Computed values

compound, space group, theory, remark, energy of mixing from K2TlI3 and Rb2TlI3 in the Immm structure [meV/atom]
KRbTlI₃, C2/c, HSE06, doubtful: it includes the strain energy of another functional's geometry, 1.061